Simulation summary

orthorhombic C2WY [Pnma], r²SCAN geometry, b < a < c setting
functional: LAK
⟨vF⟩: 4.65 ×10⁵ m/s

S-site CN substitutional in a freestanding trigonal-prismatic (2H) WS2 monolayer
functional: HSE06
remark: a lower bound, as the guest's own compounds aren't counted; not checked against measurements
formation energy of the neutral defect under W-rich conditions, with C from graphite and N from N2 gas: 2.70 eV
formation energy of the neutral defect under S-rich conditions, with C from graphite and N from N2 gas: 4.07 eV

CCHCH2CH(O)CHC* + O* → CCHCH(O)CH2CC* + OH* step on the (110) surface of W
functional: rev-vdW-DF2
remark: not checked against measurements
surface reaction energy ΔE, each adsorbate in its own cell: 0.30 eV

CH3CHCH2(ads) → CH3CHCH(ads) + H(ads) on the Mo(321) surface
functional: harmonic transition-state theory on optB88-vdW//rev-vdW-DF2
remark: the same calculation in rev-vdW-DF2 missed its lab check on barriers
log10 k_fwd (s⁻¹) at 200 °C: 6.5
log10 k_fwd (s⁻¹) at 300 °C: 7.7
log10 k_fwd (s⁻¹) at 400 °C: 8.5
base-10 logarithm of the per-site reverse rate constant in s⁻¹ at 300 °C and unit coverages: 3.7
log10 of the reactive sticking probability at 300 °C: 0.0

isolated TiO2(100) slab of 8 cation layers cleaved from bulk anatase (I41/amd), 2×1 cell, with 4 × (O replaced by 2 F) on each face per 72 Å² cell
functional: one-shot HSE06 on r²SCAN+rVV10 orbitals and geometries
remark: not checked against measurements; one-shot gaps come out too wide in this compound; the k-mesh can miss a band edge
electron affinity referenced to the mean vacuum level of the two surfaces: 6.15 eV
calculated band gap (counting any surface states): 4.25 eV

reaction Ir(acac)(CO)2(g) → Ir(s) + C2H4(g) + 1/2 C2H2(g) + 4 CO(g) + H2(g), acac: acetylacetonate
functional: ωB97M(2) with measured sublimation enthalpies
remark: the same calculation in ωB97M-V missed its lab check
reaction enthalpy ΔH at T = 298 K: 4.75 eV

the aqueous cleavage of the Si-Si bond of Si(OH)3-SiH3 (a cluster model of silicon) by water (helped by ethylenediamine), 3 further explicit waters, etchant at 1 mol/L, associative path
functional: r²SCAN-D4/SMD//B3LYP-D4
remark: this method missed its lab check
Gibbs energy of activation at 25 °C taken as the largest increase from the reactants or any preceding minimum: 50.4 kJ/mol
decadic logarithm of the Eyring–Polanyi rate per bond in s⁻¹ at 25 °C with etchant at 1 mol dm⁻³: 4.0

clean, distorted cubic TaN(100) surface, C atom (bonded to 3 H and Si, and to Ta of the surface; one of 2 alike) of intact adsorbed SiMe3(NHSiMe3), surface coverage 0.65 nm⁻²
functional: r²SCAN ΔSCF on r²SCAN+rVV10 geometries
remark: not checked against measurements; the thin slab distorts; the surface is metastable, as it has a lower form; the slab is probably too thin, so it may be 0.4 eV off; at best metastable, as a reacted form is lower; the hole is probably overscreened in this small cell
core-level C 1s binding-energy shift (relative to C bonded to 3 H and Si in gaseous SiMe3(NHSiMe3), after adding the adsorbate-free surface's work function): -0.92 eV
final-state (screening) part of the C 1s shift (relative to C bonded to 3 H and Si in gaseous SiMe3(NHSiMe3), after adding the adsorbate-free surface's work function): -2.21 eV

dissociative electron attachment to gas-phase ZnHCl yielding Cl⁻ and ZnH
functional: B2GP-PLYP-D3(BJ)//ωB97X-D3(BJ)
remark: not checked against measurements
thermochemical threshold at 0 K: 1.06 eV

Y replacing Si in the Mo(110) / a-SiO2 / Mo(110) stack with 1.8 O atoms per nm² in excess, within the amorphous SiO2 layer, d = 3.9 Å from the electrode's outermost plane, interface 1, 4 O neighbours, 8.9×10¹³ cm^-2
functional: r2SCAN
remark: one site in one model; the defect moves or rebonds away from this site; includes a wider rearrangement of the stack; not checked against measurements
formation energy at the electrode's Fermi level (against hcp Y and Si): -4.12 eV

single W dopant replacing a host atom 2.2 Å under the Ti(0001) surface
functional: BEEF-vdW on rescaled rev-vdW-DF2 geometries
remark: the same calculation in rev-vdW-DF2 missed its lab check on pure metals; magnetic, but relaxed without spin
energy to replace one titanium atom with tungsten using the elemental solids as reservoirs: 0.63 eV

C2H5 on the (10-11) surface of ruthenium
functional: rev-vdW-DF2
remark: this method missed its lab check
ΔE_form (ref. CH4(g) and H2(g)): 0.52 eV

gas-phase reaction PH2(iPr) → PH3 + propene
functional: CCSD(T)//PBE0-D3(BJ)
remark: not checked against measurements
one-step enthalpic barrier at 298 K: 280.1 kJ/mol

a-InZnO (In:Zn = 1:5), O atom (neighbours Zn at 1.93 Å (which has 4 O), Zn at 1.93 Å (4 O), In at 2.01 Å (4 O); 2.78 Å from the defect) at an O vacancy holding one H (charge +1; as H on metal; the missing O was bonded to 3 In; nearest metals In at 2.1 Å, In at 2.2 Å, In at 2.9 Å, In at 3.5 Å and Zn at 3.6 Å)
functional: r²SCAN ΔSCF
remark: not checked against measurements; a learned potential made the glass; without the cell's charged background, about 0.2 eV higher per unit of positive charge
O 1s core-level binding energy shift relative to the O average in the defect-free film: -0.13 eV

gaseous CH3CH2OSi(OCH2CH3)CH2CH2CH2NH2
functional: ωB97M-V//ωB97X-D3(BJ)
remark: not checked against measurements
electron affinity (adiabatic): 1.36 eV

a-Al2O3/a-In3GaZn2O8 interface with a nearby oxygen vacancy, site in the amorphous Al2O3 film, 5.2 Å off interface 1, CN = 4 (Al)
functional: r2SCAN
remark: one site in one model; one charge is only metastable; a nearby site is lower; a lower state of another sort isn't counted; a lower structure may be missing; the same calculation in HSE06 missed its lab check
trap energy ET − EV for the +2/+1 transition, with respect to the a-In3GaZn2O8 valence band: 2.94 eV
trap energy ET − EV for the +2/0 transition, with respect to the a-In3GaZn2O8 valence band: 2.64 eV

amorphous SiO2 with 4.1 F/nm², reaction Si* + F* + HBr(g) → SiBr* + HF(g) at a top Si atom (originally bonded to 3 O and 1 F), 1.45 nm² supercell
functional: rev-vdW-DF2//r²SCAN+rVV10
remark: not checked against measurements; one patch of a glass that a learned potential made
ligand-uptake reaction energy: 0.60 eV

tetragonal Ir2Si2Y [P4/nmm], crystal structure from r2SCAN
functional: PBEsol + Boltzmann transport with a constant mean free path
remark: not checked against measurements
orbital MR (B ⊥ I, Bλ = 100 T nm, three-axis average): 1.5 %
orbital MR (B ⊥ I, Bλ = 1000 T nm, three-axis average): 43 %
orbital LMR at B × MFP = 100 T nm (mean of three axes): 0.51 %
orbital LMR at B × MFP = 1000 T nm (mean of three axes): 8.7 %

CO at the mono-H-terminated Si(111) surface, one H per topmost Si, molecularly adsorbed at 0.87 per nm²
functional: r²SCAN+rVV10
Q_Bader(adsorbate), net: -0.01 e
vacuum-level change caused by the adsorbate: 0.00 eV

ceria (CeO2) [Fm-3m], As on O's site
functional: DD-RSH-CAM
remark: r2SCAN misplaces the host's 4f levels; this method missed its lab check
(5+/3+) transition level above the valence band: 3.28 eV
(5+/3+) transition level below the conduction band: 1.86 eV

added K atom in a-Zn2SiO4, charge state +1, averaged over cells
functional: RPA on r²SCAN's orbitals
remark: not checked against measurements; a learned potential made the glass; a lower path may be missing; from 1 of 2 cells
correction to the r2SCAN barrier for migrating 10 Å from the lowest-energy site: 0.15 eV

saddle point for gas-phase formation of Rh(SiH2Cl)(PF3)2 from RhCl(PF3)2 and SiH2 by insertion, singlet reaction channel
functional: ωB97X-D3(BJ)
length of the breaking Rh–Cl bond: 2.60 Å
Mayer bond index of the breaking Rh···Cl bond: 0.33
Rh···Si separation in the nascent bond: 2.46 Å
Mayer bond order (MBO) of the Rh–Si bond being formed: 0.52
Si···Cl separation in the nascent bond: 2.19 Å
Mayer bond order (MBO) of the Si–Cl bond being formed: 0.89

the reaction Cu(hfac)2(g) + 4 AlH3(N(CH3)3)(g) → CuAl2(s) + 2 AlH2(hfac)(g) + 4 N(CH3)3(g) + 4 H2(g), hfac: hexafluoroacetylacetonate
functional: r²SCAN+rVV10//rev-vdW-DF2
remark: this method missed its lab check, putting depositions too far uphill
reaction energy (electronic): -3.09 eV
reaction free energy at 200 °C with each gas at 1 bar: -6.41 eV
reaction free energy at 300 °C with each gas at 1 bar: -7.05 eV
reaction free energy at 400 °C with each gas at 1 bar: -7.69 eV

Ge–H bond rupture in aqueous medium with F⁻ as the etching species (SiGe represented by the cluster Ge(SiH3)F2–H), plus 3 explicit H2O, etchant conc. 1 M, proceeding associatively
functional: ωB97M-V/SMD//B3LYP-D4
remark: this method missed its lab check
free energy of the pre-reaction complex with respect to the isolated reactants at 25 °C: 33.1 kJ/mol
G(adduct intermediate) − G(separated reactants) at 25 °C: 4.9 kJ/mol
Gibbs energy of the second transition state relative to the separated reactants (Ge-O forms, Ge-H breaks and 3 H transfers, 25 °C): 138.2 kJ/mol
ΔG(separated reactants → product complex) at 25 °C: -28.7 kJ/mol